aluminum nitride (0001)–Ni3Sb interface by r²SCAN with HSE06 band edges (remark: this method failed its lab check) -> Schottky barrier height for electrons 2.40 eV, Schottky barrier height for holes 3.21 eV
film of SrN6(011) on lanthanum lutetium oxide (001) by r²SCAN+rVV10 -> work of separation 1.25 J m-2, shortest film–substrate distance 2.41 angstrom, interface dipole potential step ΔV 1.01 eV
film of osmium(0001) on t-HfO2(101) by r²SCAN+rVV10 (remark: this method failed a lab check: work of separation) -> work of separation 1.53 J m-2
film of yttrium phosphide (100) on Ga2AsP(001) [zincblende (100)] by r²SCAN+rVV10 (remark: this method failed a lab check: work of separation) -> work of separation 1.28 J m-2
copper indium telluride (103)/copper gallium telluride (103), coincidence cell 2 by HSE06 hybrid DFT (remark: not checked against measurements) -> valence band discontinuity ΔEv (positive if higher in CuInTe2) -0.03 eV, conduction band discontinuity ΔEc (positive if higher in CuInTe2) -0.41 eV
CuZn(110) on Ti-terminated 211 MAX-structured Ti2AlN(0001) by r²SCAN+rVV10 -> work of separation 4.13 J m-2, effective work of adhesion min(W_sep, 2γ_metal) 3.23 J m-2, contact angle 0 °, metal–substrate distance 2.15 angstrom
3C-SiC(110)–dinickel silicide interface by r2SCAN meta-GGA -> energy per unit interface area 2.31 J m-2
Fd-3m Ti2C(100) on P4/nmm CaHCl(001) by r²SCAN+rVV10 with HSE06 band edges (remark: this method failed a lab check: a barrier's change between two metals on one substrate) -> Schottky barrier height for electrons 1.00 eV, Schottky barrier height for holes 3.92 eV
vertical zirconium nitride chloride/antimony triiodide heterostructure of monolayers by r²SCAN+rVV10 -> interlayer binding energy 10.21 meV/Å^2, d_int 3.585 angstrom, potential step due to the interface dipole -0.022 eV
interface of LaxY1−xScO3 (x = 0.5) with strontium zirconate, pseudomorphic on SrZrO3(001) by a dielectric-dependent hybrid with spin–orbit coupling (remark: this method failed a lab check: barrier for electrons) -> conduction band discontinuity ΔEc (positive if higher in SrZrO3) -0.707 eV
P-3m1 Ge2Sb2Te5(0001) on Fm-3m PbSe(111) by r²SCAN+rVV10 -> work of separation 0.36 J m-2, shortest film–substrate distance 3.44 angstrom, interface dipole potential step ΔV 0.29 eV
silicon(111)–trinickel aluminide interface by r²SCAN with HSE06 band edges (remark: this method failed its lab check) -> Schottky barrier height for electrons 0.57 eV, Schottky barrier height for holes 0.55 eV
Ir_Ni at the NiSi(010)/Si(001) interface, areal density 1.69 × 10¹⁴ cm⁻² by r2SCAN meta-GGA (remark: an idealized interface; this method failed its lab check) -> electron Schottky barrier height 0.56 eV, Schottky barrier height to p-type material, φBp 0.22 eV
vertical HfSeS/HfSSe heterostructure of monolayers by r²SCAN+rVV10 -> interlayer binding energy 13.72 meV/Å^2, d_int 3.398 angstrom, potential step due to the interface dipole -0.005 eV
niobium-germanium(110)/calcium pyroniobate (110) by r²SCAN+rVV10 with HSE06 band edges (remark: this method failed a lab check: a barrier's change between two metals on one substrate) -> Schottky barrier height for electrons 0.30 eV, Schottky barrier height for holes 2.63 eV
film of zirconium disilicide (010) on indium monoselenide (0001) (P63/mmc) by r²SCAN+rVV10 (remark: this method failed a lab check: work of separation) -> work of separation 1.22 J m-2